Simulation summary

With SCAN, we obtain for tetragonal V2O2Te in I41md, tetragonal a density of states within about 0.2 eV of the Fermi level of 0.717 states/eV per atom, a spin polarisation near the Fermi level of 67.18 % and a largest spin moment on one atom of 1.691 μB.